[SevenNet-l3i5 (machine-learned potential)] PdAg2 in Pnma, (001) surface, 9.1 Å film: surface energy = 0.97 J/m²
[r2SCAN+SOC] TiIn in Pmma (remark: doubtful): mean Fermi velocity = 2.275 10⁵ m/s
[AM05] Ca6Si2SO in C2/m, No. 12: hole mass (harmonic mean over directions) = 0.204 m_e
[hybrid DFT (HSE06)] KLaGeS4 in P21, neutral Ge-on-S antisite (site 4 of 4), 28-atom cell (remark: doubtful): calculated widest gap near the Fermi level = 1.550 eV [expt.: undoped KLaGeS4 (monoclinic, P21): band gap = 3.4 eV]
[DFT (r2SCAN)] MnPdNiGa in I-4m2, Si substituting for Ga, 12.5% Si: lattice constant a = 3.917 Å, lattice constant c = 6.912 Å, mean distance from the doped site to its 12 nearest neighbours = 2.635 Å, change in volume per atom = -0.509 %
[hybrid DFT (HSE06)] PtNiCu2 in P4mm, No. 99: density of states within about 0.4 eV of the Fermi level = 0.332 states/eV per atom
[DFT (r2SCAN)] HfGaAl(100) slab in P4/nmm, No. 129, 5.8 Å slab: mean distance to the nearest neighbour = 2.654 Å, distance between the film's outermost nuclei = 4.210 Å, shortest distance between two atoms = 2.618 Å
[r2SCAN+SOC] Pd5Au2Ag in Pbam, No. 55, Cd-on-Ag substitution (Cd_{Ag}), 1 out of 4: density of states within about 0.4 eV of the Fermi level = 0.953 states/eV per atom